Computed values

Calculations on the vanadium aluminum carbide V₃AlC₂ (space group P6₃/mmc, No. 194) with r2SCAN with the coupling to phonons yield a Sommerfeld coefficient γ (r2SCAN, SOC-corrected where applicable) of 8.26 mJ/(mol K²).
With r²SCAN, we obtain for a (112̄0)-oriented surface of Mg₄P₆N₁₂Te (space group R3m, No. 160) an E_surf of 1.78 J/m2.
With r²SCAN, we obtain for Mg₃B₄O (space group P3̄m1, No. 164) a heat of formation of -0.88 eV/atom.
Calculations on TbInF4 (space group Cm) with r²SCAN yield an E_hull (compound itself excluded from the hull) of 125 meV per atom.
Calculations on K2HgCd3Te5 (space group P-1) with r²SCAN yield a heat of formation of -0.70 eV/atom.
With r2SCAN+U, we obtain for Cu4Ti3O8 (space group R-3m) a total magnetic moment per atom of 0.00 μB/atom.
With r²SCAN, we obtain for the indium sulfide In₆S₇ (space group P2₁/m, No. 11) a ρ_calc of 4.98 g/cm^3, an E_hull (compound itself excluded from the hull) of 23 meV per atom and a cohesive energy of the solid of 3.40 eV/atom.
Calculations on Sc2CF2 (space group P-3m1) with HSE06 yield a computed energy gap of 1.85 eV.